At the r2SCAN level, Ti₂AlInN in P2/c (2/2 superlattice) shows a density of states within about 0.4 eV of the Fermi level of 0.481 states/eV per atom.
At the PBEsol+SOC level, FeCo₂Zn in Fm3̄m shows a density of states within about 0.4 eV of the Fermi level of 0.756 states/eV per atom, a largest spin moment on one atom of 2.581 μB and a largest orbital moment on one atom, in size of 0.050 μB.
According to PBEsol, La₂Ir₂AlGa₂ in Cm has a density of states within about 0.4 eV of the Fermi level of 0.575 states/eV per atom.
At the HSE03 level, cubic perovskite BaNbO₃ in Pm3̄m shows a density of states within about 0.4 eV of the Fermi level of 0.226 states/eV per atom.